Simulation summary

* an O vacancy with 2 N in place of 2 O beside it near the interface of amorphous SiO2 on amorphous InGaZnO4, 1.3 Å into the amorphous InGaZnO4 from interface 1: HSE06 (remark: one site in one model) total spin moment in charge state +6 0.00 μB
* amorphous In-Ga-Zn-O (In:Ga:Zn = 3:1:1), O atom (bonded to 3 In; to 3 In and 1 Ga without the defect; 1.93 Å from the defect) at an O vacancy (charge +2; the missing O was bonded to 2 In and 1 Ga; nearest metals Ga at 2.1 Å, In at 2.2 Å, In at 2.3 Å, In at 3.1 Å and Zn at 3.4 Å): r²SCAN (remark: such values missed their lab check; a learned potential made the glass) ¹⁷O quadrupole coupling constant (C_Q) 5.06 MHz, quadrupolar asymmetry 0.17
* Ge(GeH3)(OH)2-H + H2O2 reaction (Ge–H oxidation, aqueous, Ge cluster model), explicit solvation by 3 extra waters, 1 molar etchant, oxidation in more than one elementary step: r2SCAN-D4/SMD//B3LYP-D4 (remark: this method missed its lab check) relative Gibbs energy of the pre-reactive complex (25 °C, separated reactants as zero) 10.7 kJ mol⁻¹, free energy of the adduct intermediate relative to the isolated reactants at 25 °C 66.3 kJ mol⁻¹, relative Gibbs energy of TS2 at 25 °C (forming H–O, breaking Ge–H and O–O, separated reactants = 0) 101.2 kJ mol⁻¹, Gibbs free energy of the product complex relative to the separated reactants at 25 °C -365.5 kJ mol⁻¹
* amorphous gallium-zinc oxide (1:1 Ga:Zn), O atom (bonded to 1 Ga and 3 Zn; 3.04 Å from the defect) at an O vacancy (charge 0; the missing O was bonded to 2 Ga and 1 Zn; nearest metals Ga at 1.5 Å, Ga at 1.7 Å, Zn at 2.5 Å, Ga at 3.5 Å and Ga at 3.8 Å): LAK on r2SCAN geometries (remark: such values missed their lab check; a learned potential made the glass) ¹⁷O quadrupole coupling constant (C_Q) 1.99 MHz
* 4H-SiC in P6_3mc, Mg-Ti pair (Mg_Si–Ti_Si), 4H polytype, charge -2, on the Si site with 4 C at 1.88 to 1.89 Å, atom: C with 2 Si at 1.80 to 1.81 Å, 1 Ti at 1.91 Å and 1 Mg at 2.09 Å, 1.9 Å from the defect: r2SCAN ΔSCF (remark: such values missed their lab check) C 1s XPS chemical shift vs. the equivalent site in the defect-free crystal -2.20 eV, C 1s XPS chemical shift vs. the mean of all carbon sites in the defect-free crystal -2.22 eV, C 1s initial-state CLS vs. the equivalent site in defect-free bulk -1.95 eV, final-state relaxation contribution to the C 1s BE shift from the perfect-lattice value at the same site -0.25 eV
* wurtzite Zn0.67Mg0.33O with Na on 8.33% of the cation sites and compensating vacancies on 4.17% of the O sites, stress-free, one quasi-random Zn28Mg16Na4O46 cell: r2SCAN+rVV10 (remark: not checked against measurements) longitudinal wave velocity along the c axis at constant electric displacement 6.38 km s⁻¹
* an O vacancy near the interface of orthorhombic HfO2(100) on amorphous Al2O3, 5.9 Å into the orthorhombic HfO2 from interface 1, at a site bonded to 3 Hf, Fermi level at the VBM of orthorhombic HfO2, against O2 molecules: HSE06 (remark: one site in one model; not checked against measurements) defect formation energy in charge state +1 2.34 eV, defect formation energy in charge state 0 6.49 eV, defect formation energy in charge state -1 11.79 eV, defect formation energy in charge state -2 16.93 eV
* S substituting for Mo at the coincidence interface of tetragonal MoSi2(110) with O-terminated α-quartz SiO2(0001), substituting for Mo 1.3 Å from the interface plane, one solute atom per 1.59 nm², matched at 9:7 surface cells, rotated by 19°, SiO2 strained by 4.4% and 4%: r²SCAN (remark: not checked against measurements; an idealized interface, with no sites tried inside the SiO2; the partner has distorted) solute segregation energy, referenced to a substitutional site in bulk MoSi2 (negative values favour segregation) -6.41 eV
* OH-terminated α-cristobalite SiO2(101) bearing 4.9 single Si–OH groups per square nanometer, I atom (bonded to B; one of 3 alike) of intact adsorbed BI3, surface concentration Γ = 0.61 nm⁻²: r2SCAN+rVV10 iodine–boron bond length 2.22 Å, height along the surface normal, measured from the adsorbate-free slab's topmost heavy atom 1.7 Å
* iridium(111) carrying a quarter monolayer of oxygen in fcc hollows, (2×2), band of the C-C stretch of CH2 bonded to C and Ir (one mode per cell) at the reacting site after the step Ru(EtCp)2 → C14H17Ru* + H* (Ru(EtCp)2 dissociates at a C-H bond of an ethyl's CH3), cell area 1.0 nm²: PBEsol (remark: not checked against measurements; the product may have lower forms) out-of-plane IR intensity per cell 0.3 km/mol
* NbAl3 in I4/mmm, D022 structure, uniaxial tension along [100] at a constant hydrostatic tension of 2 GPa, all other stress components relaxed, stress and strain measured from the hydrostatic state: r²SCAN H(ε = 1%) − H(ε = 0) in tension 1.1 meV atom⁻¹, H(ε = 2.5%) − H(ε = 0) in tension 6.7 meV atom⁻¹, H(ε = 5%) − H(ε = 0) in tension 25.9 meV atom⁻¹, H(ε = 7.5%) − H(ε = 0) in tension 56.5 meV atom⁻¹, H(ε = 10%) − H(ε = 0) in tension 97.1 meV atom⁻¹, H(ε = 12.5%) − H(ε = 0) in tension 145.7 meV atom⁻¹
* the reaction HfF2* + H* → HfF* + HF* on Si-terminated HfSi(210) (axes b < c < a): harmonic transition-state theory on rev-vdW-DF2 (remark: this method missed its lab check on barriers) log10(k_f/s⁻¹) at 200 °C, per site at unit coverages -12.9, log10(k_f/s⁻¹) at 300 °C, per site at unit coverages -8.1, log10(k_f/s⁻¹) at 400 °C, per site at unit coverages -4.8, log10 of the backward rate constant in site⁻¹ s⁻¹ at 300 °C and unit coverages 11.1